a-SiO2 (4.1 OH/nm²), reaction Mo(cht)(CO)3 → Mo(cht)(CO)2* + CO (Mo(cht)(CO)3 = tricarbonyl(cycloheptatriene)molybdenum) at a full inhibitor layer of bis(dimethylamino)dimethylsilane (bound by SiMe2(NMe2)2 + H* → SiC4H12N* + C2H7N; 2.1 per nm²), 1.45 nm² supercell, gas pressure 10 Pa by transition-state theory on rev-vdW-DF2//r²SCAN+rVV10 (remark: not checked against measurements; an unconfirmed saddle; one patch of a glass that a learned potential made; other bonds change too; the slab has a lower form; with estimated vibrations) → log10 of the net turnover frequency in s⁻¹ at 150 °C, neglecting competing reactions -22.0, log10 of the net turnover frequency in s⁻¹ at 250 °C, neglecting competing reactions -18.0, log10 of the net turnover frequency in s⁻¹ at 350 °C, neglecting competing reactions -15.3
a-Si3N4 slab terminated by NH2 (4.3 nm⁻²) and NH (4.3 nm⁻²), reaction Mo(CO)6 → MoC6O6(NH2)* (in which the surface's Si-N bond parts, with what it took from the surface in brackets) at a full inhibitor layer of methanesulfonic acid (bound by MeSO3H + NH2* → CH3SO3* + NH3; 3.4 per nm²), 1.16 nm² supercell, gas pressure 10 Pa by transition-state theory on ωB97M-V//r²SCAN+rVV10 (remark: not checked against measurements; an unconfirmed saddle; its edge-sharing tetrahedra may be unusually reactive; one patch of a glass that a learned potential made; the product can fall back, so it assumes a further step that takes 1 s; the slab has a lower form; with estimated vibrations) → log10 of the net turnover frequency in s⁻¹ at 150 °C, neglecting competing reactions -23.0, log10 of the net turnover frequency in s⁻¹ at 250 °C, neglecting competing reactions -18.7, log10 of the net turnover frequency in s⁻¹ at 350 °C, neglecting competing reactions -16.3